Simulation summary

Ga2InAs3 [P3m1] by CAM-B3LYP -> calculated band gap Eg 3.00 eV
NbTaAsP [#44] by DFT (PBEsol) -> volume per atom 16.3 Å³ per atom
CuScAl4O8 [R3m] by SevenNet-0 (machine-learned potential) -> lowest zone-center optical phonon frequency (negative if imaginary) 106.6 1/cm
HfLu2N3 [#164] by r2SCAN meta-GGA -> formation energy per atom -2.06 eV/atom